Zr3C2 in R-3m, neutral interstitial hydrogen, 35 atoms/cell
functional: HISS
mean density of states in a window of roughly ±0.4 eV centred on EF: 0.399 states/eV per atom

Ba2MgGa3Al4 in P-4m2
functional: TASK
mean density of states in a window of roughly ±0.4 eV centred on EF: 0.207 states/eV per atom

Y5Ru2Au in Fmmm, Ni substituting for Au, 1 in 4
functional: optB88-vdW
mean density of states in a window of roughly ±0.4 eV centred on EF: 0.812 states/eV per atom

Nb5Te4 in I4/m
functional: OFR2
mean density of states in a window of roughly ±0.4 eV centred on EF: 0.644 states/eV per atom

Sr2FePtSn6 in Amm2
functional: LDA
mean density of states in a window of roughly ±0.4 eV centred on EF: 0.532 states/eV per atom

LaScZnIn in P42/mmc
functional: r²SCAN
mean density of states in a window of roughly ±0.4 eV centred on EF: 0.831 states/eV per atom
modulus of rigidity (Hill average): 21.09 GPa
Young's modulus (Voigt–Reuss–Hill average): 56.23 GPa
stiffness matrix element C11: 108.0 GPa
stiffness matrix element C12: 17.12 GPa
stiffness matrix element C13: 47.50 GPa

ScFe2Pt9 in P4/mmm
functional: mBEEF
remark: not the ground state
mean density of states in a window of roughly ±0.4 eV centred on EF: 0.721 states/eV per atom
spin polarisation near the Fermi level: -8.88 %
largest single-site spin moment (m_max): 3.585 μB

B2 PdAl in Pm-3m, platinum-for-palladium substitution, site fraction 1/16
functional: MS0
mean density of states in a window of roughly ±0.4 eV centred on EF: 0.328 states/eV per atom